Q: What does r²SCAN+rVV10 give for antipolar orthorhombic Pbca Hf0.5Zr0.5O2 with an erbium cation fraction of 12.5% and a compensating oxygen-vacancy concentration of 3.12% of O sites (stress-free, one quasi-random Hf14Zr14Er4O62 cell)?
A: The Bader charge of Er (average) is 2.21 e, the Bader charge of Hf (average) is 2.72 e, the Bader charge of Zr (average) is 2.68 e and the Bader charge of O (average) is -1.36 e.

Q: What does r²SCAN+rVV10 give for Pca2₁ ZrO2 with 6.25% Er on cation sites, compensated by vacancies on 1.56% of O sites ((001) film at 0% biaxial strain, one quasi-random Zr30Er2O63 cell)?
A: The Bader charge of Er (average) is 2.20 e, the Bader charge of Zr (average) is 2.69 e and the Bader charge of O (average) is -1.35 e.